Calculated properties

Ga2Ni2Sn [P4/mbm], on the lattice of Hf2Ni2Sn by PBEsol => mean density of states in a window of roughly ±0.2 eV centred on E_F 0.710 states/eV per atom